First-principles data

We ran HSE06 hybrid DFT on As on N's site next to a vacancy of N in wurtzite GaN (space group P63mc) (charge 0, spin 1/2, about Cs symmetry, nucleus: Ga with 3 N at 1.94 to 1.99 Å, with the most spin, mean of 2 alike) (remark: the isotropic part lacks core polarization) and found that its ⁶⁹Ga principal hyperfine coupling constant (smallest in magnitude) is 712 MHz, its intermediate-magnitude principal value of the ⁶⁹Ga hyperfine tensor is 715 MHz and its gallium-69 hyperfine parameter along the principal axis of strongest coupling is 825 MHz.